Relaxed structures from a DFT study of a Ge vacancy near the interface of SiO2 on Si0.5Ge0.5(001) strained to Si

They can include metastable forms and reference structures, such as a clean host or a free molecule. Learned potentials proposed many of the starting structures, and made any amorphous part.

A periodic cell (Ge43H6O69Si89, charge -4), relaxed in r2SCAN:
207
Lattice="10.8886 0 0 0 10.8886 0 0.5626 0.159 30.5215" pbc="T T T"
O 2.857 8.162 0.127
O 8.375 2.664 0.249
Si 1.692 7.088 0.626
Si 4.404 4.146 0.671
Si 3.93 9.316 0.66
Si 1.33 1.256 0.75
Si 7.281 1.545 0.798
Si 7.508 7.365 0.781
Si 9.141 9.113 0.769
Si 9.433 3.779 0.876
Si 2.798 5.391 1.893
Si 8.305 5.496 2.016
Ge 0.131 8.23 1.997
Ge 5.618 8.228 1.968
Si 2.81 10.875 2.036
Ge 5.721 2.8 2.085
Si 8.274 10.817 2.142
Ge 0.086 2.622 2.213
Ge 4.202 6.766 3.337
Ge 4.214 1.388 3.402
Si 1.527 4.081 3.428
Si 7.027 4.164 3.508
Ge 9.702 6.785 3.467
Si 1.485 9.55 3.467
Si 6.875 9.553 3.52
Ge 9.6 1.258 3.607
Si 2.884 2.771 4.83
Si 2.865 8.172 4.781
Si 8.29 8.185 4.838
Si 8.309 2.767 4.905
Ge 0.176 5.395 4.897
Ge 5.559 5.438 4.872
Ge 5.533 10.905 4.92
Ge 0.132 10.797 4.974
Ge 1.539 1.384 6.263
Ge 6.957 1.409 6.317
Si 4.191 4.091 6.284
Si 9.656 4.067 6.303
Ge 1.567 6.824 6.28
Ge 6.966 6.826 6.29
Si 4.149 9.506 6.256
Si 9.594 9.471 6.325
Ge 0.153 2.738 7.719
Ge 5.598 2.82 7.728
Si 8.297 5.394 7.683
Si 2.9 5.451 7.708
Ge 10.984 8.133 7.721
Ge 5.551 8.217 7.7
Si 8.258 10.834 7.706
Si 2.827 10.853 7.668
Ge 4.169 1.383 9.039
Ge 9.623 1.32 9.103
Si 1.548 4.099 9.091
Si 1.488 9.516 9.081
Si 6.971 9.486 9.146
Si 6.944 4.178 9.175
Ge 4.299 6.743 9.182
Ge 9.524 6.816 9.152
Ge 5.53 10.882 10.449
Si 2.925 2.801 10.492
Si 8.299 2.761 10.48
Ge 10.987 5.383 10.467
Si 2.875 8.202 10.455
Ge 10.971 10.782 10.536
Si 7.926 7.906 10.65
Ge 6.005 5.783 10.789
Ge 1.57 1.358 11.832
Si 4.351 4.189 11.786
Ge 1.533 6.776 11.841
Si 9.45 9.359 11.756
Ge 6.907 1.391 11.876
Si 9.607 4.091 11.927
Si 4.214 9.522 11.892
Ge 5.885 8.075 12.87
Si 8.122 5.549 13.062
Ge 11.078 2.742 13.241
Si 2.97 5.426 13.219
Ge 10.899 8.096 13.182
Si 8.205 10.766 13.169
Ge 5.562 2.829 13.347
Si 2.864 10.866 13.301
Ge 9.611 1.236 14.465
Ge 4.381 6.953 14.472
Si 1.438 9.414 14.514
Si 1.618 4.1 14.611
Si 6.834 9.48 14.598
Si 7.099 4.168 14.652
Ge 9.549 6.689 14.655
Ge 4.183 1.393 14.784
Si 10.929 10.695 15.824
Si 8.367 2.644 15.933
Si 2.837 8.144 15.893
Ge 11.124 5.404 16.04
Ge 5.824 5.702 16.014
Si 8.257 8.223 16.001
Si 3.039 2.997 16.17
Ge 5.624 10.876 16.153
O 1.082 0.821 16.597
Si 10.094 3.6 17.186
Si 4.26 4.614 17.282
Si 1.858 6.562 17.328
Si 3.972 9.585 17.325
Si 9.418 9.721 17.308
Si 7.331 1.144 17.391
Si 0.816 2.003 17.662
O 2.313 2.639 17.674
Ge 6.944 7.163 17.71
O 3.098 5.628 17.895
O 8.418 10.899 17.922
H 3.07 10.492 18.096
O 5.052 3.976 18.582
H 9.698 3.961 18.567
O 6.849 1.987 18.737
O 1.147 7.186 18.684
O 10.007 8.945 18.662
Si 5.355 8.525 18.83
O 0.37 1.256 19.05
Si 6.351 3.402 19.329
O 7.576 4.47 19.441
Si 10.663 7.649 19.375
O 9.62 6.398 19.467
Si 8.02 6.042 19.595
O 5.954 9.818 19.722
O 4.782 7.521 20.042
Si 10.932 1.244 20.605
O 5.849 3.128 20.848
O 11.073 8.121 20.891
O 9.34 1.177 20.981
O 0.654 2.592 21.241
O 7.766 6.343 21.22
Si 5.651 10.4 21.188
O 0.7 10.778 21.237
O 4.662 0.79 21.266
O 3.262 2.96 21.517
Si 4.595 7.678 21.629
Si 4.737 2.349 21.693
Si 10.935 9.418 21.827
O 7.039 10.9 21.845
O 1.607 4.964 21.921
O 3.071 7.272 22.017
Si 8.603 0.235 22.078
Si 1.795 3.342 22.079
O 4.942 9.211 22.056
O 9.351 9.688 22.092
O 5.549 6.698 22.497
Si 7.052 6.128 22.646
Si 2.355 6.075 22.823
O 7.016 4.568 23.128
O 5.234 2.533 23.238
O 0.77 9.149 23.248
O 8.77 0.919 23.535
O 1.566 2.844 23.603
O 3.492 5.241 23.625
O 1.361 6.691 23.938
O 7.758 6.963 23.859
Si 6.231 3.502 24.067
H 2.029 3.275 24.328
Si 0.687 8.072 24.437
O 10.054 7.752 24.804
O 7.242 2.558 24.906
Si 8.127 1.204 24.978
O 5.368 4.344 25.154
Si 3.956 5.117 25.155
Si 8.605 7.219 25.21
O 7.218 10.812 25.436
O 1.419 8.656 25.737
O 2.78 4.226 25.838
O 4.092 6.578 25.817
O 9.363 1.457 25.99
O 8.741 5.818 26.027
O 7.965 8.368 26.171
O 5.453 8.846 26.216
Si 6.902 9.566 26.438
H 2.874 10.61 26.391
O 0.798 2.694 26.666
Si 4.573 7.665 26.921
Si 2.169 9.444 26.935
Si 10.189 2.238 27.138
Si 2.071 3.573 27.142
O 9.384 3.612 27.469
Si 9.002 5.194 27.505
O 3.264 8.389 27.543
O 3.166 2.623 27.845
O 5.323 4.167 27.916
O 6.934 10.181 27.936
O 5.447 6.843 28.013
O 1.09 9.948 28.024
O 1.652 4.777 28.115
O 5.416 1.456 28.248
O 10.227 6.031 28.18
O 10.368 1.177 28.347
O 7.632 5.357 28.335
Si 4.615 2.832 28.54
Si 6.048 5.456 28.619
Si 6.176 0.236 29.029
Si 0.602 5.535 29.094
Si 11.05 10.771 29.08
O 9.945 9.766 29.696
O 1.418 6.732 29.794
O 5.1 10.216 29.821
H 7.766 7.309 29.863
O 7.262 0.93 29.983
O 4.477 3.138 30.112
O 10.898 4.463 30.123
O 5.763 5.392 30.206
O 1.033 0.369 30.328
H 2.473 2.35 30.305

A periodic cell (Ge43H6O69Si89, charge -4), relaxed in r2SCAN:
207
Lattice="10.8886 0 0 0 10.8886 0 0.5626 0.159 30.5215" pbc="T T T"
O 2.844 8.148 0.109
O 8.372 2.645 0.25
Si 1.688 7.078 0.635
Si 4.392 4.132 0.68
Si 3.91 9.3 0.66
Si 1.328 1.239 0.771
Si 7.274 1.536 0.811
Si 7.497 7.351 0.807
Si 9.121 9.098 0.782
Si 9.427 3.754 0.892
Si 2.783 5.377 1.89
Si 8.297 5.468 2.023
Ge 0.121 8.221 1.997
Ge 5.606 8.233 1.957
Si 2.797 10.843 2.046
Ge 5.712 2.785 2.093
Si 8.262 10.798 2.147
Ge 0.077 2.599 2.225
Ge 4.198 6.748 3.332
Ge 4.206 1.361 3.403
Si 1.527 4.052 3.426
Si 7.026 4.131 3.518
Ge 9.694 6.769 3.462
Si 1.479 9.519 3.478
Si 6.875 9.523 3.513
Ge 9.589 1.232 3.616
Si 2.875 2.739 4.831
Si 2.864 8.143 4.775
Si 8.279 8.162 4.827
Si 8.294 2.734 4.91
Ge 0.162 5.362 4.883
Ge 5.545 5.394 4.87
Ge 5.524 10.86 4.912
Ge 0.122 10.766 4.977
Ge 1.539 1.347 6.269
Ge 6.945 1.357 6.311
Si 4.195 4.036 6.291
Si 9.652 4.032 6.297
Ge 1.564 6.781 6.253
Ge 6.96 6.786 6.272
Si 9.579 9.44 6.321
Si 4.137 9.472 6.261
Ge 0.145 2.708 7.708
Ge 5.561 2.717 7.737
Si 2.871 5.391 7.684
Si 8.286 5.362 7.662
Ge 11.016 8.13 7.682
Ge 5.554 8.173 7.686
Si 2.825 10.817 7.679
Si 8.255 10.807 7.709
Ge 4.181 1.265 9.117
Ge 9.615 1.306 9.105
Si 1.547 4.044 9.089
Si 6.963 4.066 9.117
Ge 9.617 6.734 9.078
Ge 4.195 6.766 9.133
Si 1.488 9.492 9.091
Si 6.928 9.482 9.137
Si 2.895 2.724 10.494
Si 8.273 2.697 10.518
Ge 11.023 5.347 10.48
Si 8.228 8.061 10.484
Si 2.835 8.196 10.507
Ge 10.993 10.806 10.537
Ge 5.661 5.442 10.561
Ge 5.479 10.718 10.599
Ge 1.554 1.34 11.886
Ge 6.871 1.325 11.912
Si 9.654 4.028 11.903
Si 4.195 4.11 11.896
Ge 1.535 6.739 11.872
Si 9.523 9.439 11.854
Ge 6.817 6.97 12.104
Si 4.164 9.319 12.096
Si 8.305 5.428 13.229
Ge 10.954 8.115 13.216
Ge 11.076 2.727 13.307
Si 3.07 5.6 13.311
Si 8.077 10.671 13.256
Si 2.848 10.849 13.342
Ge 5.542 2.791 13.367
Ge 4.776 7.62 14.073
Ge 9.527 1.195 14.48
Si 1.662 4.177 14.563
Si 1.429 9.448 14.594
Si 7.004 4.175 14.713
Ge 9.599 6.782 14.736
Si 6.66 9.351 14.659
Ge 4.161 1.391 14.832
Ge 5.778 5.938 15.827
Si 2.946 8.207 15.835
Si 8.346 2.666 15.938
Si 10.887 10.728 15.863
Ge 11.166 5.437 16.022
Si 8.218 8.263 16.058
Si 3.038 3.066 16.155
Ge 5.606 10.89 16.215
O 1.048 0.88 16.591
Si 10.084 3.657 17.157
Si 4.278 4.751 17.151
Si 1.899 6.664 17.267
Si 7.3 1.192 17.424
Si 3.928 9.627 17.387
Si 9.391 9.767 17.352
Si 0.808 2.066 17.657
O 2.304 2.71 17.65
Ge 6.941 7.132 17.736
O 3.102 5.69 17.852
O 8.394 10.953 17.956
H 3.084 10.529 18.235
O 5.185 4.141 18.391
H 9.662 4.042 18.521
O 1.147 7.264 18.618
O 9.983 8.997 18.706
O 6.837 2.056 18.763
Si 5.362 8.53 18.83
O 0.369 1.331 19.054
Si 6.347 3.503 19.29
Si 10.683 7.695 19.368
O 7.611 4.505 19.519
O 9.651 6.436 19.486
Si 8.049 6.085 19.637
O 5.983 9.818 19.72
O 4.791 7.533 20.052
Si 10.907 1.285 20.607
O 5.69 3.268 20.756
O 11.134 8.157 20.878
O 9.314 1.184 20.971
O 4.69 0.835 21.196
Si 5.652 10.425 21.169
O 0.693 10.824 21.235
O 0.582 2.641 21.267
O 7.803 6.402 21.261
Si 4.697 2.388 21.646
O 3.185 2.919 21.556
Si 4.596 7.709 21.635
Si 10.949 9.448 21.815
O 1.601 4.994 21.919
O 7.032 10.904 21.861
O 3.077 7.292 22.026
O 4.913 9.256 22.041
Si 8.599 0.229 22.072
Si 1.736 3.37 22.104
O 9.356 9.686 22.058
O 5.56 6.747 22.514
Si 7.058 6.166 22.667
Si 2.354 6.098 22.827
O 7.014 4.597 23.122
O 5.253 2.555 23.172
O 0.764 9.182 23.247
O 8.785 0.89 23.539
O 1.478 2.908 23.634
O 3.482 5.25 23.63
O 1.361 6.72 23.939
O 7.752 6.982 23.898
Si 6.231 3.508 24.036
H 1.966 3.321 24.354
Si 0.688 8.101 24.435
O 10.059 7.774 24.817
O 7.24 2.552 24.865
Si 8.123 1.199 24.969
O 5.355 4.319 25.138
Si 3.953 5.108 25.157
Si 8.615 7.236 25.237
O 7.21 10.816 25.446
O 1.428 8.688 25.73
O 2.775 4.223 25.848
O 4.105 6.564 25.827
O 9.349 1.465 25.99
O 8.754 5.831 26.048
O 7.979 8.383 26.202
O 5.46 8.837 26.227
H 2.886 10.624 26.428
Si 6.901 9.571 26.452
O 0.79 2.688 26.673
Si 4.575 7.658 26.929
Si 2.173 9.45 26.945
Si 10.18 2.233 27.142
Si 2.061 3.57 27.149
O 9.382 3.61 27.48
Si 8.996 5.191 27.522
O 3.261 8.381 27.542
O 3.152 2.62 27.86
O 5.306 4.166 27.924
O 5.44 6.841 28.032
O 1.087 9.939 28.036
O 6.924 10.183 27.951
O 1.635 4.772 28.121
O 10.212 6.026 28.216
O 10.357 1.163 28.344
O 5.405 1.452 28.251
O 7.619 5.345 28.342
Si 4.605 2.826 28.546
Si 6.037 5.449 28.632
Si 6.16 0.234 29.041
Si 0.592 5.522 29.114
Si 11.043 10.763 29.087
O 9.944 9.757 29.713
O 1.408 6.72 29.811
O 5.078 10.214 29.829
H 7.751 7.258 29.898
O 7.24 0.93 29.999
O 4.476 3.124 30.121
O 10.9 4.445 30.146
O 5.756 5.378 30.221
O 1.028 0.377 30.328
H 2.493 2.344 30.353

A periodic cell (Ge43H6O69Si89, charge -3, net moment 1 μB), relaxed in r2SCAN:
207
Lattice="10.8886 0 0 0 10.8886 0 0.5626 0.159 30.5215" pbc="T T T"
O 2.857 8.137 0.134
O 8.377 2.638 0.265
Si 1.694 7.063 0.63
Si 4.402 4.128 0.667
Si 3.929 9.291 0.659
Si 1.325 1.224 0.753
Si 7.279 1.521 0.803
Si 7.506 7.332 0.794
Si 9.139 9.086 0.775
Si 9.441 3.751 0.879
Si 2.797 5.367 1.897
Si 8.309 5.465 2.026
Ge 0.134 8.207 1.999
Ge 5.616 8.204 1.968
Si 2.805 10.841 2.041
Ge 5.715 2.774 2.087
Si 8.272 10.791 2.149
Ge 0.092 2.597 2.218
Ge 4.206 6.731 3.344
Ge 4.212 1.355 3.402
Si 1.533 4.05 3.431
Si 7.024 4.127 3.514
Ge 9.705 6.763 3.466
Si 1.487 9.517 3.476
Si 6.876 9.519 3.518
Ge 9.607 1.227 3.607
Si 2.882 2.732 4.835
Si 2.874 8.139 4.78
Si 8.29 8.156 4.836
Si 8.307 2.727 4.904
Ge 0.171 5.364 4.89
Ge 5.552 5.386 4.882
Ge 5.529 10.861 4.916
Ge 0.134 10.767 4.98
Ge 1.544 1.347 6.274
Ge 6.954 1.356 6.309
Si 4.198 4.025 6.3
Si 9.657 4.031 6.296
Ge 1.574 6.782 6.257
Ge 6.963 6.787 6.275
Si 9.594 9.44 6.325
Si 4.144 9.472 6.266
Ge 0.149 2.707 7.711
Ge 5.57 2.703 7.749
Si 2.878 5.388 7.688
Si 8.292 5.361 7.664
Ge 11.029 8.126 7.689
Ge 5.56 8.174 7.691
Si 2.83 10.815 7.685
Si 8.265 10.811 7.709
Ge 4.186 1.25 9.132
Ge 9.62 1.308 9.11
Si 1.554 4.041 9.09
Si 6.967 4.068 9.12
Ge 9.633 6.727 9.075
Ge 4.202 6.763 9.133
Si 1.493 9.496 9.102
Si 6.939 9.484 9.135
Si 2.904 2.725 10.499
Si 8.275 2.698 10.522
Ge 11.027 5.339 10.482
Si 8.249 8.064 10.47
Si 2.838 8.183 10.51
Ge 10.997 10.809 10.543
Ge 5.671 5.45 10.564
Ge 5.49 10.7 10.618
Ge 1.566 1.335 11.887
Ge 6.871 1.328 11.917
Si 9.653 4.03 11.906
Si 4.202 4.12 11.897
Ge 1.527 6.739 11.874
Si 9.523 9.446 11.857
Ge 6.823 7.004 12.083
Si 4.164 9.29 12.117
Si 8.303 5.45 13.218
Ge 10.95 8.119 13.217
Ge 11.076 2.723 13.309
Si 3.059 5.598 13.312
Si 8.074 10.677 13.262
Ge 5.54 2.796 13.367
Si 2.859 10.847 13.358
Ge 4.69 7.613 14.16
Ge 9.513 1.214 14.487
Si 1.653 4.176 14.568
Si 1.412 9.465 14.593
Si 7 4.195 14.696
Ge 9.593 6.792 14.739
Si 6.647 9.35 14.661
Ge 4.165 1.399 14.84
Ge 5.761 5.942 15.827
Si 8.333 2.691 15.945
Si 2.913 8.241 15.869
Si 10.876 10.747 15.867
Ge 11.153 5.438 16.021
Si 8.215 8.279 16.058
Si 3.027 3.065 16.16
Ge 5.606 10.898 16.22
O 1.046 0.895 16.584
Si 4.259 4.756 17.149
Si 10.079 3.663 17.168
Si 1.879 6.662 17.273
Si 7.291 1.206 17.43
Si 3.926 9.655 17.407
Si 9.385 9.784 17.358
Si 0.803 2.069 17.665
O 2.299 2.715 17.655
Ge 6.928 7.148 17.728
O 3.087 5.695 17.85
O 8.389 10.972 17.953
H 3.073 10.558 18.24
O 5.194 4.154 18.363
H 9.662 4.057 18.53
O 1.13 7.277 18.61
O 9.972 9.011 18.707
O 6.822 2.062 18.769
Si 5.356 8.543 18.841
O 0.36 1.325 19.052
Si 6.335 3.512 19.288
Si 10.67 7.707 19.37
O 7.604 4.51 19.506
O 9.636 6.449 19.472
Si 8.038 6.088 19.627
O 5.991 9.823 19.722
O 4.79 7.537 20.052
Si 10.899 1.286 20.608
O 5.659 3.295 20.743
O 11.127 8.162 20.875
O 9.306 1.182 20.968
O 4.696 0.847 21.179
O 7.781 6.414 21.241
Si 5.651 10.433 21.172
O 0.689 10.827 21.235
O 0.57 2.649 21.256
Si 4.687 2.396 21.642
O 3.171 2.912 21.564
Si 4.59 7.717 21.637
Si 10.947 9.451 21.818
O 1.595 4.998 21.913
O 7.028 10.904 21.869
O 3.071 7.293 22.02
O 4.9 9.266 22.034
Si 8.597 0.229 22.075
Si 1.721 3.373 22.102
O 9.353 9.686 22.06
O 5.557 6.76 22.519
Si 7.053 6.171 22.659
Si 2.351 6.098 22.822
O 7.011 4.601 23.107
O 5.256 2.558 23.162
O 0.767 9.182 23.246
O 8.789 0.889 23.541
O 1.45 2.916 23.631
O 3.481 5.249 23.621
O 1.363 6.721 23.939
O 7.765 6.979 23.884
Si 6.234 3.512 24.026
H 1.951 3.316 24.348
Si 0.692 8.103 24.435
O 10.064 7.778 24.821
O 7.242 2.555 24.858
Si 8.121 1.2 24.966
O 5.36 4.324 25.13
Si 3.953 5.106 25.147
Si 8.619 7.233 25.227
O 7.205 10.816 25.442
O 1.433 8.692 25.729
O 2.78 4.212 25.838
O 4.098 6.558 25.827
O 9.342 1.461 25.997
O 8.759 5.829 26.042
O 7.973 8.376 26.191
O 5.455 8.834 26.224
Si 6.899 9.566 26.439
H 2.888 10.627 26.445
O 0.792 2.678 26.673
Si 4.572 7.654 26.924
Si 2.176 9.447 26.948
Si 10.18 2.228 27.14
Si 2.065 3.56 27.137
O 9.389 3.609 27.486
Si 9.001 5.189 27.514
O 3.262 8.376 27.548
O 3.155 2.613 27.855
O 5.315 4.155 27.922
O 6.929 10.174 27.944
O 5.439 6.836 28.03
O 1.089 9.927 28.046
O 1.643 4.765 28.112
O 10.215 6.024 28.215
O 10.358 1.159 28.348
O 5.408 1.445 28.262
O 7.626 5.346 28.339
Si 4.606 2.821 28.541
Si 6.043 5.445 28.62
Si 6.17 0.223 29.032
Si 0.6 5.514 29.099
Si 11.036 10.753 29.083
O 9.933 9.744 29.709
O 1.419 6.706 29.81
O 5.098 10.2 29.834
H 7.765 7.258 29.883
O 7.255 0.91 29.996
O 4.467 3.123 30.118
O 10.911 4.437 30.138
O 5.765 5.373 30.215
O 1.002 0.351 30.349
H 2.483 2.312 30.313

A periodic cell (Ge43H6O69Si89, charge -1, net moment 1 μB), relaxed in r2SCAN:
207
Lattice="10.8886 0 0 0 10.8886 0 0.5626 0.159 30.5215" pbc="T T T"
O 2.873 8.128 0.165
O 8.387 2.638 0.285
Si 1.7 7.054 0.626
Si 1.323 1.221 0.745
Si 4.408 4.127 0.655
Si 3.945 9.288 0.667
Si 7.287 1.515 0.799
Si 7.51 7.327 0.799
Si 9.148 9.085 0.777
Si 9.454 3.756 0.875
Si 2.809 5.364 1.906
Si 8.319 5.468 2.036
Ge 0.145 8.204 1.999
Ge 5.628 8.194 1.995
Si 2.81 10.844 2.041
Ge 5.722 2.773 2.08
Ge 0.107 2.604 2.221
Si 8.283 10.793 2.157
Ge 4.223 1.355 3.399
Si 1.546 4.05 3.441
Ge 4.215 6.717 3.361
Si 7.027 4.125 3.513
Ge 9.72 6.765 3.471
Si 1.497 9.515 3.475
Si 6.89 9.525 3.535
Ge 9.626 1.23 3.608
Si 2.898 2.728 4.842
Si 2.887 8.139 4.789
Si 8.314 8.159 4.85
Si 8.322 2.729 4.903
Ge 0.184 5.371 4.895
Ge 5.562 5.376 4.896
Ge 5.541 10.874 4.923
Ge 0.151 10.768 4.982
Ge 1.561 1.343 6.278
Ge 6.97 1.369 6.317
Si 4.21 4.01 6.322
Si 9.669 4.038 6.294
Ge 1.588 6.782 6.267
Ge 6.969 6.793 6.271
Si 9.622 9.446 6.341
Si 4.165 9.476 6.266
Ge 0.162 2.709 7.701
Si 2.893 5.387 7.694
Si 8.296 5.372 7.657
Ge 0.174 8.131 7.71
Ge 5.576 8.181 7.694
Si 2.855 10.812 7.689
Si 8.283 10.825 7.711
Ge 5.588 2.693 7.789
Ge 9.638 1.323 9.107
Si 1.569 4.031 9.083
Si 6.984 4.096 9.136
Ge 9.643 6.726 9.065
Ge 4.216 6.771 9.131
Si 1.542 9.499 9.123
Si 6.95 9.499 9.133
Ge 4.205 1.211 9.172
Si 2.921 2.716 10.495
Si 8.286 2.711 10.516
Ge 11.015 5.32 10.453
Si 8.3 8.116 10.451
Si 2.875 8.164 10.55
Ge 11.04 10.829 10.52
Ge 5.677 5.492 10.586
Ge 5.516 10.652 10.688
Ge 1.48 6.739 11.837
Si 9.583 9.484 11.834
Ge 1.603 1.319 11.888
Ge 6.889 1.348 11.913
Si 9.655 4.039 11.9
Si 4.233 4.104 11.881
Ge 6.913 7.046 12.073
Si 4.203 9.193 12.253
Si 2.929 5.486 13.24
Si 8.329 5.469 13.248
Ge 10.945 8.12 13.213
Si 8.193 10.769 13.222
Ge 11.092 2.722 13.296
Ge 5.551 2.797 13.374
Si 2.882 10.834 13.394
Ge 4.277 7.318 14.186
Ge 9.542 1.295 14.522
Si 6.813 9.391 14.535
Si 1.618 4.127 14.63
Si 1.369 9.495 14.586
Si 6.982 4.23 14.691
Ge 4.18 1.398 14.845
Ge 9.621 6.796 14.76
Ge 5.715 5.977 15.805
Si 2.795 8.231 15.894
Si 10.871 10.788 15.885
Si 8.314 2.739 15.973
Si 8.246 8.294 16.041
Ge 11.124 5.411 16.06
Ge 5.642 10.838 16.119
Si 3.034 3.036 16.193
O 1.075 0.9 16.596
Si 4.23 4.768 17.147
Si 10.074 3.644 17.225
Si 1.824 6.637 17.314
Si 3.966 9.629 17.338
Si 7.27 1.198 17.403
Si 9.389 9.805 17.37
Si 0.815 2.053 17.703
O 2.309 2.71 17.687
Ge 6.914 7.188 17.693
O 8.377 0.098 17.936
O 3.06 5.696 17.852
H 3.088 10.592 18.063
O 5.213 4.203 18.322
H 9.694 4.046 18.592
O 1.1 7.283 18.632
O 6.744 2.047 18.714
O 9.959 9.022 18.706
Si 5.343 8.559 18.847
O 0.354 1.294 19.062
Si 6.313 3.508 19.265
O 7.602 4.487 19.444
O 9.595 6.462 19.432
Si 10.637 7.716 19.394
Si 8.012 6.065 19.601
O 5.963 9.851 19.694
O 4.783 7.543 20.032
Si 10.891 1.276 20.629
O 5.638 3.306 20.711
O 11.085 8.157 20.892
O 9.296 1.178 20.966
O 4.681 0.866 21.154
O 0.569 2.649 21.242
O 7.731 6.399 21.193
Si 5.631 10.452 21.161
O 0.678 10.815 21.246
O 3.162 2.937 21.544
Si 4.672 2.412 21.633
Si 4.572 7.723 21.628
Si 10.925 9.45 21.845
O 7.014 10.907 21.848
O 1.572 5.003 21.921
O 3.057 7.285 21.993
O 4.872 9.279 22.001
Si 8.579 0.233 22.082
Si 1.712 3.379 22.104
O 9.332 9.688 22.07
O 5.553 6.785 22.507
Si 7.041 6.173 22.644
Si 2.344 6.1 22.825
O 5.255 2.566 23.142
O 6.992 4.604 23.083
O 0.756 9.179 23.26
O 8.768 0.899 23.54
O 1.45 2.9 23.623
O 3.482 5.253 23.611
O 7.787 6.973 23.849
Si 6.226 3.518 24.02
O 1.378 6.731 23.951
H 1.939 3.298 24.35
Si 0.691 8.102 24.455
O 10.066 7.764 24.832
O 7.233 2.565 24.854
Si 8.106 1.207 24.972
O 5.353 4.329 25.123
Si 3.944 5.107 25.142
Si 8.613 7.228 25.215
O 7.187 10.825 25.443
O 1.426 8.702 25.745
O 2.773 4.206 25.827
O 4.086 6.557 25.83
O 9.329 1.463 26.002
O 8.74 5.827 26.04
O 7.956 8.374 26.164
O 5.44 8.836 26.226
Si 6.887 9.565 26.429
H 2.888 10.631 26.468
O 0.79 2.671 26.674
Si 4.563 7.652 26.925
Si 2.176 9.449 26.964
Si 10.176 2.228 27.139
Si 2.065 3.555 27.129
O 9.39 3.611 27.491
Si 8.998 5.191 27.51
O 3.257 8.372 27.563
O 3.158 2.612 27.852
O 5.326 4.148 27.927
O 6.93 10.164 27.941
O 5.436 6.833 28.029
O 1.648 4.76 28.11
O 1.093 9.925 28.073
O 10.217 6.025 28.213
O 5.41 1.44 28.28
O 10.354 1.161 28.355
O 7.632 5.352 28.354
Si 4.607 2.818 28.538
Si 6.046 5.446 28.614
Si 6.181 0.216 29.029
Si 0.605 5.513 29.086
Si 11.028 10.756 29.086
O 9.923 9.745 29.72
O 1.428 6.699 29.814
H 7.764 7.258 29.891
O 5.122 10.192 29.854
O 7.271 0.897 30.001
O 4.458 3.125 30.121
O 10.92 4.445 30.143
O 5.766 5.377 30.216
H 2.482 2.297 30.297
O 0.975 0.348 30.376
